[ωB97X-D3(BJ)] gaseous Pt(CO)3(PMe3)⁺, doublet, cation of: tricarbonyl(trimethylphosphine)platinum: widest C–Pt–P angle = 151 °